Computed values

Br2O6Sr in C2/c, no. 15, using the BaO6Br2 cell parameters
functional: AM05
remark: doubtful
orientationally averaged effective hole mass (harmonic average): 3.711 m₀

Cd4GeO8Si in P2/m, no. 10, under biaxial strain of +2.4% in the (010) plane
functional: rev-vdW-DF2
orientationally averaged effective hole mass (harmonic average): 1.786 m₀
energy difference ΔE with respect to the unstrained lattice: 13.10 meV/atom
avg. in-plane stress (+ = tension): 7.240 GPa

Cd2MgO5Zn2 in P1, no. 1
functional: r²SCAN
remark: doubtful
orientationally averaged effective hole mass (harmonic average): 0.643 m₀

CuBiW2O8 in P1, at 5 GPa
functional: PBEsol
remark: doubtful
orientationally averaged effective hole mass (harmonic average): 3.069 m₀

PbTiAs2O8 in C2/m
functional: r²SCAN
orientationally averaged effective hole mass (harmonic average): 1.081 m₀

Mg2O7Ta2 in C2/m, no. 12, ε_[100] = -1.5%, uniaxial
functional: PBEsol
orientationally averaged effective hole mass (harmonic average): 1.616 m₀
50th-percentile optical transition energy: 8.398 eV
energy difference ΔE with respect to the unstrained lattice: 1.455 meV/atom
stress along the uniaxial loading direction (positive for tension): -2.267 GPa

zirconia in P3121, no. 152, using the TiO2 cell parameters
functional: PBEsol
orientationally averaged effective hole mass (harmonic average): 2.737 m₀

C4H10F4PbS2 in P21/c, no. 14
functional: HSE06+D3
remark: doubtful
orientationally averaged effective hole mass (harmonic average): 8.212 m₀